Calculated properties

Al₉Cu₂Ca (I4₁/amd) by r²SCAN => interband ε2 (0.5 eV) 204, interband ε2 (0.75 eV) 126, interband ε2 (1 eV) 79, interband ε2 (1.25 eV) 66, interband ε2 (1.5 eV) 48, interband ε2 (2 eV) 26
Sn₈PdCa₄ (Pmm2) by r²SCAN => interband ε2 (0.5 eV) 119, interband ε2 (0.75 eV) 70, interband ε2 (1 eV) 47, interband ε2 (1.25 eV) 30, interband ε2 (1.5 eV) 19, interband ε2 (2 eV) 11
Ag₃PdCa₄ (Pmm2) by r²SCAN => interband ε2 (0.5 eV) 38, interband ε2 (0.75 eV) 30, interband ε2 (1 eV) 21, interband ε2 (1.25 eV) 18, interband ε2 (1.5 eV) 18, interband ε2 (2 eV) 10
GaInAg₆Sr₂ (C2/m) by r²SCAN => interband ε2 (3 eV) 3.8, interband ε2 (5 eV) 3.6
ZnCu₂Sc (P6₃/mmc) by r²SCAN => interband ε2 (0.5 eV) 98, interband ε2 (0.75 eV) 42, interband ε2 (1 eV) 21, interband ε2 (1.25 eV) 14, interband ε2 (1.5 eV) 9.1, interband ε2 (2 eV) 10
Ga₂Rh₃Co (P4/mmm) by r²SCAN => interband ε2 (0.5 eV) 48, interband ε2 (0.75 eV) 24, interband ε2 (1 eV) 24, interband ε2 (1.25 eV) 24, interband ε2 (1.5 eV) 21, interband ε2 (2 eV) 22
Sr3InO (C2/m) by r2SCAN+rVV10 => interband ε2 (0.5 eV) 39, interband ε2 (0.75 eV) 35, interband ε2 (1 eV) 21, interband ε2 (1.25 eV) 13, interband ε2 (1.5 eV) 8.4, interband ε2 (2 eV) 5.7
PdCaAs (P6₃/mmc) by r²SCAN => interband ε2 (0.5 eV) 5.0, interband ε2 (0.75 eV) 11, interband ε2 (1 eV) 18, interband ε2 (1.25 eV) 4.0, interband ε2 (1.5 eV) 1.8, interband ε2 (2 eV) 9.9
SnAlBa (P6̄m2) by r²SCAN => interband ε2 (3 eV) 15, interband ε2 (5 eV) 6.6
BiZn₂K₂As (P6̄m2) by r2SCAN+rVV10 => interband ε2 (0.5 eV) 3.8, interband ε2 (0.75 eV) 3.0, interband ε2 (1 eV) 3.5, interband ε2 (1.25 eV) 4.2, interband ε2 (1.5 eV) 3.8, interband ε2 (2 eV) 3.3
ScTe2 (C2/m) by r2SCAN+rVV10 => interband ε2 (0.5 eV) 11, interband ε2 (0.75 eV) 9.3, interband ε2 (1 eV) 6.6, interband ε2 (1.25 eV) 8.0, interband ε2 (1.5 eV) 9.3, interband ε2 (2 eV) 15
GaLa₂Si₂ (Immm) by r²SCAN => interband ε2 (0.5 eV) 27, interband ε2 (0.75 eV) 31, interband ε2 (1 eV) 26, interband ε2 (1.25 eV) 24, interband ε2 (1.5 eV) 25, interband ε2 (2 eV) 24
GaRhRuZr (F4̄3m) by r²SCAN => interband ε2 (3 eV) 18, interband ε2 (5 eV) 14
AlGa₂Au₂ (P6₃/mmc) by r²SCAN => interband ε2 (3 eV) 17, interband ε2 (5 eV) 4.6
PtCoFe₆ (R3̄m) by r²SCAN => interband ε2 (3 eV) 13, interband ε2 (5 eV) 5.7
PtFrP (P2₁/c) by r2SCAN+rVV10 => interband ε2 (3 eV) 6.2, interband ε2 (5 eV) 5.3